At the rev-vdW-DF2//r²SCAN+rVV10 level, the H-capped Si(100)-(2×1) dimer surface, one H per dimer atom, after Cl substitution of 1.7 H per square nanometre (surface unit cell of 1.18 nm²) (remark: r2SCAN+rVV10 missed its lab check on level shifts) shows a change in the vacuum level from the unmodified surface, with potentials aligned deep in the slab of 0.37 eV.
At the rev-vdW-DF2//r²SCAN+rVV10 level, an amorphous HfO₂ surface with an initial OH density of 6.7 nm⁻², after uptake of 5.0 HCl nm⁻² (surface unit cell of 1.20 nm²) (remark: a rebuilt layer, which a real surface needn't reach; one patch of a glass that a learned potential made) shows a change in the vacuum level from the unmodified surface, with potentials aligned deep in the slab of 1.38 eV.
According to rev-vdW-DF2//r²SCAN+rVV10, β-Si3N4(0001) with 6.0 F and 6.0 NH per nm², after replacing 0.7 N per nm² by 3 F each (1.50 nm² cell) (remark: a rebuilt layer, which a real surface needn't reach) has a change in the vacuum level from the unmodified surface, with potentials aligned deep in the slab of 0.21 eV.
At the rev-vdW-DF2//r²SCAN+rVV10 level, AlN(101̄0), initially unterminated, after 1.1 N/nm² were exchanged for 3 Cl each (surface unit cell of 0.93 nm²) shows a change in the vacuum level from the unmodified surface, with potentials aligned deep in the slab of 1.31 eV.